DFT results

| formula | space group | method | remark | ω_max(Γ) [1/cm] |
|---|---|---|---|---|
| Cs2CuBr4 | Pnma | r2SCAN+rVV10 | without LO-TO splitting | 236 |